First-principles data

Q: What does a mean-field microkinetic model on r2SCAN+rVV10//rev-vdW-DF2 (worse than guessing on published processes) give for Mo thermal ALD process MoO2Cl2/1,3-cyclohexadiene on Mo(110) (doses: 10 Pa for 2 s then 100 Pa for 10 s, with 5 s purges, chd: 1,3-cyclohexadiene) (remark: this model missed its lab check; saturation is unsure, as dense layers rebuild the surface; no growth of Mo; that may be false, as this functional puts deposition too far uphill)?
A: The net Mo deposition per ALD cycle at 200 °C is 0.00 atoms/nm².